Computed values

We ran revTPSS on Ge [C2/m] (at 1.5 GPa) (remark: doubtful: it includes the strain energy of another functional's geometry) and found that its enthalpy relative to the diamond structure is 120.4 meV/atom.